Formula & Symmetry & Case & Functional & Remark & Result \\
\hline
trigonal ordered Mg0.25Zn0.75Se & P3m1, trigonal & - & PET-OMat-S (machine-learned potential) & - & G_Hill 23.48 GPa; VRH Young's modulus 61.26 GPa; C11 85.96 GPa; C12 39.09 GPa; C13 30.35 GPa; C33 98.60 GPa \\
cubic InVF6 & Fm-3m, cubic & - & DFT-PBEsol & - & calculated electronic band gap 0.00 eV \\
cubic Hf6MoSi & Pm-3, cubic & - & DFT (r2SCAN) & - & atomic volume 19.8 Å³ per atom \\
tetragonal Fe2Rh5Cu & I4/mmm, tetragonal & - & DFT-PBEsol & - & E_form 0.01 eV atom⁻¹ \\
trigonal Cd3Hg2ZnTe6 & P3m1, trigonal & +2.4% (0001) biaxial strain & hybrid DFT (HSE06) & - & unit cell dimension a 4.695 Å; unit cell dimension c 22.26 Å; theoretical density 6.133 g cm⁻³; average nearest-neighbor distance ⟨d_NN⟩ 2.819 Å; smallest first-neighbour distance of tellurium 2.676 Å; first-shell Te bond distance (max.) 2.863 Å \\
GdNi2P2 & I4/mmm & - & hybrid DFT (HSE06) & - & calculated electronic band gap 0.00 eV \\
orthorhombic BiAsS & Pnma, orthorhombic & - & v2-sregTM & - & electronic density of states near the Fermi level (within about 0.4 eV) 0.081 states/eV per atom \\
Co3Ni4Pt & P2/m & - & DFT-PBEsol & - & net magnetic moment μ 1.01 μB/atom \\
orthorhombic Fe2LaO & Imma, orthorhombic & - & DFT-PBEsol & - & electronic density of states near the Fermi level (within about 0.2 eV) 0.570 states/eV per atom; spin polarization near E_F -35.32 %; maximum site-projected spin moment 0.916 Bohr magnetons \\
monoclinic Sr2GaP2O8F2 & P21/c, monoclinic & - & hybrid DFT (HSE06) & - & atomic volume 12.9 Å³ per atom \\
tetragonal ZrCoNi2Al4 & P4/mmm, tetragonal & fixed TiCoNi2Al4 cell & hybrid DFT (HSE06) & - & electronic density of states near the Fermi level (within about 0.2 eV) 0.204 states/eV per atom \\
orthorhombic V4CuNi3 & Fmm2, orthorhombic & - & TM & - & calculated electronic band gap 0.00 eV \\
tetragonal SrPbCr2O8 & I-4m2, tetragonal & - & hybrid DFT (HSE06) & - & C33 174.4 GPa; C44 19.56 GPa; Hill-averaged Poisson ratio 0.360; polycrystalline P-wave velocity 4.289 km s⁻¹; speed of sound (shear waves, polycrystal) 2.005 km s⁻¹; elastic-constant Debye temperature T_D 268.4 K \\
trigonal Y3Zn2Ga & P-3m1, trigonal & +0.8% (0001) biaxial strain & HSEsol & - & electronic density of states near the Fermi level (within about 0.2 eV) 0.601 states/eV per atom; energy difference ΔE with respect to the unstrained lattice 1.575 meV per atom; mean in-plane stress σ_∥ (positive = tensile) 1.313 GPa \\
Tl2WBr6 & Fm-3m & -3% biaxial strain in the (111) plane, other dimensions held & DFT (r2SCAN) & - & electronic density of states near the Fermi level (within about 0.2 eV) 1.031 states/eV per atom; energy difference ΔE with respect to the unstrained lattice 9.182 meV per atom; mean in-plane stress σ_∥ (positive = tensile) -1.844 GPa \\
monoclinic HfZrTiS6 & Cm, monoclinic & - & rev-vdW-DF2 & - & calculated minimum direct band gap 0.410 eV \\
monoclinic Au6CuAl2 & C2/m, monoclinic & - & v2-sregTM & - & electronic density of states near the Fermi level (within about 0.2 eV) 0.278 states/eV per atom \\
tetragonal V3Co2Pt & P4/mmm, tetragonal & fixed V3Rh2Pt cell & DFT (r2SCAN) & - & electronic density of states near the Fermi level (within about 0.2 eV) 1.167 states/eV per atom; G_Hill 70.68 GPa; VRH Young's modulus 184.4 GPa; C11 299.0 GPa; C12 79.24 GPa; C13 97.36 GPa \\
rhombohedral MnIr2Zn & R-3m, rhombohedral & - & DFT (r2SCAN) & - & net magnetic moment μ 0.00 μB/atom \\
Zr4HfAlN6 & C2/m & +0.5% biaxial strain in the (001) plane & DFT (r2SCAN) & - & unit cell dimension a 12.43 Å; length of lattice vector b 3.276 Å; unit cell dimension c 8.031 Å; theoretical density 6.997 g cm⁻³; average nearest-neighbor distance ⟨d_NN⟩ 2.049 Å; smallest first-neighbour distance of zirconium 2.047 Å \\
monoclinic RhNiSi3Ge & P21/m, monoclinic & - & DFT-PBEsol & - & energy difference ΔE with respect to the Pm ordered configuration -0.609 meV per atom \\
rhombohedral Ru3AlCo3 & R3m, rhombohedral & -3.6% axial strain in the [0001] direction & DFT (r2SCAN) & not the ground state & electronic density of states near the Fermi level (within about 0.2 eV) 0.862 states/eV per atom; spin polarization near E_F -27.62 %; maximum site-projected spin moment 2.069 Bohr magnetons \\
monoclinic Mg2Sn2PAs3 & Pm, monoclinic & - & DFT-PBEsol & - & atomic volume 26.9 Å³ per atom \\
orthorhombic Li3CuI4 & Amm2, orthorhombic & - & rev-vdW-DF2 & - & hole effective mass m_h* harmonically averaged over directions 1.086 m_0 \\
rhombohedral ordered WS1.5Se0.5 & R3m, rhombohedral & -2.4% (0001) biaxial strain & DD-r2SCANH+SOC & - & calculated minimum direct band gap 2.281 eV \\
orthorhombic Zr2MnIr2CuAl2 & Fmm2, orthorhombic & - & DFT (r2SCAN) & - & atomic volume 15.2 Å³ per atom \\
rhombohedral Ag3CuSe2 & R32, rhombohedral & -1.5% (11-20) biaxial strain & PET-OMAD-S (machine-learned potential) & - & atomic volume 20.0 Å³ per atom \\
Co2Pt3Ni2 & I4mm & +1.2% uniaxial strain along [110] & SOGGA & - & net magnetic moment μ 0.85 μB/atom \\
Pb2BiTaO6 & C2/m & -1% biaxial strain in the (100) plane & DFT-PBEsol & - & first-shell Pb bond distance (max.) 2.617 Å; out-of-plane strain ε_⊥ for the (100) orientation 0.763 % \\
tetragonal MnRh2In & P4/mmm, tetragonal & -1% (001) biaxial strain & DFT-PBEsol & - & electronic density of states near the Fermi level (within about 0.2 eV) 0.591 states/eV per atom; mean carrier speed at the Fermi energy 2.588 10⁵ m/s; spin polarization near E_F 71.76 %; maximum site-projected spin moment 3.526 Bohr magnetons; energy difference ΔE with respect to the unstrained lattice 2.167 meV per atom; mean in-plane stress σ_∥ (positive = tensile) -2.388 GPa \\
trigonal PbTa5C3Ge3 & P3m1, trigonal & - & PET-MAD-S 1.6 (machine-learned potential) & - & lowest q = 0 optical phonon frequency ν_opt (minus sign if imaginary) -53.04 cm⁻¹ \\
tetragonal CuAl8 & I4/mmm, tetragonal & -1% (001) biaxial strain & MACE-MPA-0 (machine-learned potential) & - & atomic volume 15.7 Å³ per atom \\